First-principles data

Q: What does r2SCAN+rVV10 give for acetylacetone (enol) adsorbed on 4H-SiC(000-1), with one H on each top C atom (non-dissociative adsorption, θ = 1.02 nm⁻²)?
A: The deformation energy of the substrate is 0.00 eV, the adsorbate preparation energy is 0.00 eV, the interaction energy (E_int) of the distorted fragments, adsorbate and surface is -0.47 eV and the ΔEc,nl on adsorption (nonlocal dispersion term) is -0.36 eV.

Q: What does HSE06 ΔSCF on r2SCAN+rVV10 geometries give for a Si atom (bonded to 2 Cl, and to O of the surface) of intact adsorbed SiCl2 on amorphous HfO2 with 6.7 OH per nm² (coverage 0.84 per nm²) (remark: not checked against measurements; one small patch, and a learned potential made the glass; a bond of the surface opens)?
A: The ΔBE(Si 2p3/2) vs. gas-phase SiCl2 (reference Si bonded to 2 Cl) is -4.02 eV.